Simulation summary

a Ga2Ni5Si(100) slab in I4/mmm, tetragonal (5.4 Å thick) was studied in r2SCAN, where its work function equals 4.80 eV.